Calculated properties

At the PET-OMAD-S (machine-learned potential) level, InGa3PBi3 [R3m] shows a formation energy of 0.02 eV/atom.
At the DFT (r2SCAN) level, ordered Ge0.75Si0.25O2 [C2/m] shows a lattice constant a of 8.696 Å, a lattice constant b of 5.657 Å and a lattice constant c of 4.362 Å.
According to DFT (r2SCAN), V_In^× (site 1 of 3) in Al2GaIn3P6 [P3m1] (periodic cell with 36 atoms) (remark: doubtful) has a net spin moment of the cell of 0.209 μB and a largest spin moment on one atom of 0.027 μB.
According to EAM (force field), a L12 Fe3Ni(111) slab (8.0-Å-thick slab) has a surface energy of 1.62 J/m2.
According to PET-OMAD-S+D3(BJ) (machine-learned potential), SSe2 [C2] (remark: doubtful: it relaxed to a cell whose proportions differ from the given one's by over 8%) has a volume of 21.3 Å³/atom.
According to hybrid DFT (HSE06), an AsTa(110) slab [I41md] (3.6-Å-thick slab) has a theoretical band gap of 0.00 eV.
According to DFT (r2SCAN), a CoGeNiSi(110) slab [Pmm2] (6.7-Å-thick slab) (remark: doubtful: the cell's symmetry or starting geometry may have kept it from a lower structure) has a surface energy of 1.15 J/m2.
According to DFT-LDA, Fe2GeO4 [Fd-3m] has a magnetic moment of 1.14 μB/atom.